Crystal	Space group	Method	ΔE_mix vs. Fm-3m Mg2Pb and Fm-3m Mg2Si [meV/atom]
Mg4PbSi	P4/mmm, No. 123	LAK	45.98